Hf3ZrGe2 (Fmm2)
functional: DFT-r2SCAN
perceptual lightness L*: 73
CIELAB a*: 1
yellowness (b*): 1
colour coordinate C* (CIELAB): 1

Ge2O4Sn (#135)
functional: DFT-r2SCAN
main component Vzz of the EFG tensor at Sn: 2.55 ×10²¹ V/m²
EFG asymmetry (Sn): 0.82
main component Vzz of the EFG tensor at Ge: -12.9 ×10²¹ V/m²
EFG asymmetry (Ge): 0.20
abs(CQ) for Ge: 61.1 MHz
maximum germanium nuclear quadrupole resonance (NQR) frequency: 10.2 MHz